First-principles data

- (CH3)2NNH2 adsorbed on the Ru(0001) surface at an ethylbenzene precoverage of 1.3 nm⁻², 1.59 nm² cell, PhEt: ethylbenzene: rev-vdW-DF2 smallest bond length between N of the adsorbate and Ru of the surface 2.20 Å, carbon–nitrogen bond length in the adsorbate 1.48 Å, N-N bond length of the adsorbed species 1.48 Å